DFT results

short-circuited Pt(111)/Hf0.5Zr0.5O2(111)/Pt(111) capacitor with the film in the ferroelectric Pca2_1 phase, 6 cation planes thick, ordered alloy, fcc Pt strained to fit the film, abrupt single-domain model, polarization counted from cubic fluorite, with 1 O removed for each outermost cation at its top interface, polarized away from the top interface, at the interface that the polarization points toward by r2SCAN+rVV10 (remark: not checked against measurements) -> areal density of contacts from the film's O to the electrode's Pt 4.4 per nm², shortest length of contacts from the film's O to the electrode's Pt 2.06 Å, mean length of contacts from the film's O to the electrode's Pt 2.07 Å, areal density of contacts from the film's Hf to the electrode's Pt 15.5 per nm², shortest length of contacts from the film's Hf to the electrode's Pt 2.81 Å, mean length of contacts from the film's Hf to the electrode's Pt 3.30 Å